DFT-r2SCAN gives GaAgV$_4$C$_2$ (P$\bar{6}$m2, no. 187) an elastic stiffness constant C$_{11}$ of 345 GPa, an elastic stiffness constant C$_{12}$ of 87.9 GPa, an elastic stiffness constant C$_{13}$ of 104 GPa, an elastic stiffness constant C$_{33}$ of 301 GPa and an elastic stiffness constant C$_{44}$ of 71.5 GPa.

DFT-r2SCAN gives Zr5Ir2 (C2/c) a ΔH$_f$ of -0.57 eV atom⁻¹.